First-principles data

According to ωB97X-D3(BJ), gaseous BeMe2 (name: dimethylberyllium) has a Be–C interatomic distance (central atom to ligand) of 1.688 angstrom and a θ(C–Be–C) of 180 degrees.
According to ωB97X-D3(BJ), gaseous BeMe⁺ (singlet, cation of: methylberyllium) has a r(Be-C) of 1.655 angstrom.